Within linear response in PBEsol, Y3Ag2Al7 (space group R-3m, No. 166) is found to have an electron-phonon coupling λ of 0.24. Within linear response in PBEsol, ScPd3H (space group Pm-3m, No. 221) is found to have an electron-phonon coupling λ of 0.06. Within linear response in PBEsol, B1 indium monoselenide is found to have an electron-phonon coupling λ of 1.18. HfTiN2 (space group I41/amd) was studied in linear response in PBEsol, where its electron-phonon coupling λ equals 0.82. Within linear response in PBEsol, MoTc2Si (space group Fm-3m, No. 225) is found to have an electron-phonon coupling λ of 0.54. Within linear response in PBEsol, Ac2Cu2I (space group P-6m2, No. 187) is found to have an electron-phonon coupling λ of 0.40. Within linear response in PBEsol, La6ScTl (space group Fm-3m, No. 225) is found to have an electron-phonon coupling λ of 0.88. Within linear response in r²SCAN, Cu3BeP2 (space group P-4m2, No. 115) is found to have an electron-phonon coupling λ of 0.42. ThIn3 (space group Pm-3m, No. 221) was studied in linear response in PBEsol, where its electron-phonon coupling λ equals 0.30. Ta2Te (space group P4/nmm, No. 129) was studied in linear response in PBEsol, where its electron-phonon coupling λ equals 1.01. Ir2BeSi (space group Fm-3m, No. 225) was studied in linear response in r²SCAN, where its electron-phonon coupling λ equals 0.30. Within linear response in r²SCAN, Th2Tc3Ga (space group Cmcm) is found to have an electron-phonon coupling λ of 0.89. Zr2TcAg (space group P4/mmm, No. 123) was studied in linear response in PBEsol, where its electron-phonon coupling λ equals 0.63. Within linear response in r²SCAN, TiTaRu2 (space group Fm-3m, No. 225) is found to have an electron-phonon coupling λ of 0.78. Within linear response in PBEsol, TiBeB (space group P-6m2, No. 187) is found to have an electron-phonon coupling λ of 0.33. Within linear response in PBEsol, NaSn2Bi2 (space group R-3m) is found to have an electron-phonon coupling λ of 0.91.